First-principles data

When Y2CuAuGe2 (P3m1) is calculated with DFT (r2SCAN), the ρλ product along the least favorable axis is 183 ×10⁻¹⁶ Ω m².
We ran DFT (r2SCAN) on Sc4Rh2PtSn (R-3m) and found that its ρλ product along the least favorable axis is 21.2 ×10⁻¹⁶ Ω m².